Ir(111), with a quarter layer of O in fcc hollows (2×2), Cl atom (bonded to Ir of the surface; one of 3 alike) of reacted SnCl4 (split into ClSn (on Ir) and 3 × Cl (on Ir)), coverage 0.98 per nm² | RPBE ΔSCF on r2SCAN+rVV10 geometries (remark: not checked against measurements; other products may be lower) | BE(Cl 2p3/2) + Φ(adsorbate-free surface) − BE(Cl 2p3/2, Cl bonded to Sn in SnCl4 gas) -3.28 eV